DFT results

With PBE, we obtain for a neutral O vacancy (next to 2 Ge and 2 Mg) in magnesium metagermanate (R32) (40-atom cell, from the pure elements) (remark: doubtful: it includes the strain energy of another functional's geometry) a formation energy of 4.90 eV.
Calculations on CsYCdN2 (P-4m2) with MACE-MPA-0 (machine-learned potential) yield an elastic constant C44 of 5.46 GPa and a Poisson's ratio (Hill average) of 0.316.